Computed values

According to r2SCAN, YRh2 (11-20) (P6_3/mmc) has a surface energy per unit area of 1.9 J m-2. At the r²SCAN0 level, YMg16Si7O31F (R3m) shows a net magnetic moment μ of 0.0 μB per atom.